Simulation summary

Crystal & Symmetry & Theory & Result \\
\hline
C₁₁H₁₂N₄O & P1̄, #2 & r2SCAN+rVV10 & average Bader volume of C 9.5 Å^3; average Bader volume of H 5.7 Å^3; average Bader volume of O 17.4 Å^3; average Bader volume of N 14.1 Å^3 \\
SrRh3Sn2 & P6/mmm & r2SCAN meta-GGA & average Bader volume of Sr 19.2 Å^3; average Bader volume of Rh 21.9 Å^3; average Bader volume of Sn 18.7 Å^3 \\